crystal	system	functional	⟨Z*⟩ of Sc [e]	⟨Z*⟩ of Zr [e]	⟨Z*⟩ of O [e]	⟨Z*⟩ of H [e]
scandium- and hydrogen-doped tetragonal ZrO₂ (space group P42/nmc) with Sc on 6.25% of the cation sites and H on 3.12% of the anion sites	no applied stress, one SQS realization with cell contents Zr₃₀Sc₂O₆₂H₂	r2SCAN+rVV10	3.97	5.43	-2.72	-0.98